Calculated properties

Al$_3$AuSc$_4$ (space group P4/mmm, No. 123) by DFT-r2SCAN → Au-site V$_{zz}$ -5.10 ×10²¹ V/m², Au-site field-gradient asymmetry parameter 0.00, magnitude of e²qQ/h at the Au site 67.5 MHz, Au NQR frequency ν$_{NQR}$ (highest line) 33.7 MHz
Al$_4$PtCo$_3$ (space group P4/mmm, No. 123) by DFT-r2SCAN (remark: The state that began with all its spins parallel has moments of quite other sizes and reversed spins on Co2, and lies 53 meV per spin above this order in r2SCAN, which is far more than spins in those directions do in the model. So its spins don't follow the model, and none of these values can be relied on) → AFM ordering temperature (T$_N$) 235 K, mean-field ordering temperature 333 K, Θ$_{CW}$ 77 K, magnon bandwidth 452 meV, spin-wave velocity along the fastest direction 95 km/s, lowest magnon velocity 48 km/s
Ni$_9$HfMg$_2$ (space group R$\bar{3}$m, No. 166) by r2SCAN + SOC → MAE/V -0.41 MJ/m³, magnetic anisotropy energy (MAE) -0.042 meV per magnetic atom
IrBa$_6$S$_2$Br$_3$ (space group C2/m, No. 12) by r2SCAN+rVV10 → computed smallest direct gap 0.09 eV, computed E$_{gap}$ with SO coupling 0.13 eV
In$_2$AuCuS$_4$ (space group Fmm2, No. 42), antisite In on the Cu sublattice (In$_{\mathrm{Cu}}$) by DFT-HSE06 (remark: further charges may be stable) → trap level E$_t$ − E$_v$ (+/2+) 1.65 eV, trap depth E$_c$ − E$_t$ (+/2+) 0.10 eV, trap level E$_t$ − E$_v$ (0/+) 1.73 eV, trap depth E$_c$ − E$_t$ (0/+) 0.02 eV
zircon-type VLuO$_4$, structure from r2SCAN relaxation by G0W0@r2SCAN, plus r2SCAN's shift by spin-orbit coupling → computed smallest direct gap 4.90 eV [observed: band gap 3.8 eV (single crystal)]
tetragonal TiZn$_2$O$_4$, Al replacing Ti (Al$_{\mathrm{Ti}}$), optimal growth conditions for forming the defect by r2SCAN with HSE06 band edges → formation energy with the Fermi level at midgap 0.54 eV
6H-perovskite MgBa$_3$Sb$_2$O$_9$, Ni replacing Mg (Ni$_{\mathrm{Mg}}$), optimal growth conditions for forming the defect by r2SCAN with HSE06 band edges → formation energy E$_f$ of the defect with charge +1 for a Fermi level at the top of the valence band -0.93 eV, formation energy E$_f$ of the defect with charge 0 for a Fermi level at the top of the valence band 0.00 eV, formation energy E$_f$ of the defect with charge -2 for a Fermi level at the top of the valence band 8.84 eV
alpha-LiSiON by DFT-r2SCAN → NLO coefficient d$_{powder}$ 0.33 pm/V, maximum SHG coefficient d for parallel pump and harmonic polarizations 0.40 pm/V, Miller's delta 0.031 pm/V
amorphous Fe62B32Ta6 by DFT-r2SCAN (remark: a learned potential made the glass; the density missed its lab check) → mean coordination by solid-angle shells 11.800, mean bond length by solid-angle shells 2.43 Å
C$_4$H$_2$N$_3$S$_2$ (space group P$\bar{1}$, No. 2) by r2SCAN+rVV10 shifted to the HSE06 gap → refractive index at 589 nm 1.21
Ge$_7$Si$_{25}$ (space group P1, No. 1), electron carriers by HSE06 + SOC → maximum power factor per unit relaxation time (PF/τ) at 900 K 63 ×10¹⁰ W/(m K² s)
TiPt2Zn (space group Pmmn) by DFT-r2SCAN → Pt-site V$_{zz}$ 6.98 ×10²¹ V/m², Pt-site field-gradient asymmetry parameter 0.50
HgBeTe2 (mercury beryllium telluride) (space group No. 122), Hg vacancy by DFT-HSE06 (remark: further charges may be stable) → trap level E$_t$ − E$_v$ (0/2+) 0.05 eV, trap depth E$_c$ − E$_t$ (0/2+) 1.86 eV
Ti$_3$FeTe$_6$ (space group R$\bar{3}$, No. 148) by r2SCAN + SOC → orbital moment of Te for c-axis magnetisation 0.005 μB, local orbital moment on Fe for spin quantisation along the a axis 0.099 μB, local orbital moment on Te for spin quantisation along the a axis 0.008 μB
CdAg$_2$SiSeS$_3$ (space group Cm, No. 8) by DFT-r2SCAN → Si a-axis RMS displacement at 298 K 0.102 angstrom, b-axis RMS displacement of Si at 298 K 0.100 angstrom, u$_{rms}$,∥c(Si, 298 K) 0.106 angstrom, Se a-axis RMS displacement at 298 K 0.113 angstrom, b-axis RMS displacement of Se at 298 K 0.168 angstrom, u$_{rms}$,∥c(Se, 298 K) 0.133 angstrom
TaNiIrGa (space group I-4m2), 193Ir Mössbauer spectrum by DFT-r2SCAN → Mössbauer quadrupole splitting of iridium -0.71 mm/s, Ir-site V$_{zz}$ -4.63 ×10²¹ V/m², Ir-site field-gradient asymmetry parameter 0.00
InF$_3$ (space group R$\bar{3}$c, No. 167), Hf replacing In (Hf$_{\mathrm{In}}$), optimal growth conditions for forming the defect by r2SCAN with HSE06 band edges (remark: further charges may be stable) → formation energy with the Fermi level at midgap -2.10 eV
AuCuPtMg$_3$Y$_3$ (space group P$\bar{6}$, No. 174), 197Au Mössbauer spectroscopy by DFT-r2SCAN → Mössbauer quadrupole splitting of gold 2.06 mm/s, Au-site V$_{zz}$ 19.4 ×10²¹ V/m², Au-site field-gradient asymmetry parameter 0.00
ZnS (space group P3m1, No. 156), hole-type charge carriers by HSE06 + SOC → thermoelectric power (TEP) at 300 K with doping of 1e+18 per cubic centimetre 547 uV/K, thermoelectric power (TEP) at 300 K with doping of 1e+19 per cubic centimetre 352 uV/K, thermoelectric power (TEP) at 300 K with doping of 1e+20 per cubic centimetre 178 uV/K
Hf$_3$CeO$_8$ (space group P$\bar{1}$, No. 2), vacant Ce site (Va$_{\mathrm{Ce}}$) by r2SCAN with HSE06 band edges → N$_{unpaired}$ (q = +4) 2
Sc$_2$O$_3$ (100) grown on Sr$_3$GeO (010) by r2SCAN+rVV10 → ideal work of separation (W$_{sep}$) 1.56 J/m², potential step due to the interface dipole 1.39 eV
Sc6AuZn3 (space group P21/m) by DFT-r2SCAN → Au-site V$_{zz}$ 19.8 ×10²¹ V/m², Au-site field-gradient asymmetry parameter 0.80, magnitude of e²qQ/h at the Au site 262 MHz, Au NQR frequency ν$_{NQR}$ (highest line) 145 MHz
Al$_7$AuLa$_2$ (space group P4mm, No. 99), 197Au Mössbauer spectroscopy by DFT-r2SCAN → Mössbauer quadrupole splitting of gold 0.12 mm/s, Au-site V$_{zz}$ 1.17 ×10²¹ V/m², Au-site field-gradient asymmetry parameter 0.00
NbBaO$_2$N (space group P4/mmm, No. 123) by r2SCAN shifted to the HSE06 gap → direct contribution to the absorption coefficient at 589 nm 14 per μm
AuCuRhMg (space group Pmmm, No. 47) by DFT-r2SCAN → magnitude of e²qQ/h at the Au site 313 MHz, Au NQR frequency ν$_{NQR}$ (highest line) 158 MHz
AgMnBaP (space group P4/nmm, No. 129) by r2SCAN + SOC → MAE/V 0.13 MJ/m³, magnetic anisotropy energy (MAE) 0.079 meV per magnetic atom
IrCo (space group Pmma, No. 51), 193Ir Mössbauer spectroscopy by DFT-r2SCAN → Mössbauer quadrupole splitting of iridium -1.36 mm/s, Ir-site V$_{zz}$ -8.45 ×10²¹ V/m², Ir-site field-gradient asymmetry parameter 0.53
SnTiBa$_2$O$_6$ (space group Fm$\bar{3}$m, No. 225), Fe replacing Sn (Fe$_{\mathrm{Sn}}$), optimal growth conditions for forming the defect by r2SCAN with HSE06 band edges (remark: further charges may be stable) → formation energy E$_f$ of the defect with charge +2 for a Fermi level at the top of the valence band -1.89 eV, formation energy E$_f$ of the defect with charge +1 for a Fermi level at the top of the valence band -0.85 eV, formation energy E$_f$ of the defect with charge 0 for a Fermi level at the top of the valence band 0.71 eV
Eu2AuGe3 (space group Fmmm), 197Au Mössbauer spectrum by DFT-r2SCAN → Mössbauer quadrupole splitting of gold 2.56 mm/s, Au-site V$_{zz}$ 24.2 ×10²¹ V/m², Au-site field-gradient asymmetry parameter 0.04
CrPtNiO$_6$ (space group P$\bar{3}$1c, No. 163) by DFT-HSE06 → largest absolute integrated magnetization in any Cr atomic sphere 2.03 μB, largest absolute integrated magnetization in any Ni atomic sphere 1.83 μB, largest absolute integrated magnetization in any O atomic sphere 0.53 μB, largest absolute integrated magnetization in any Pt atomic sphere 0.26 μB
InPt$_5$Te (space group P4/mmm, No. 123) by DFT-r2SCAN → Te-site V$_{zz}$ 2.85 ×10²¹ V/m²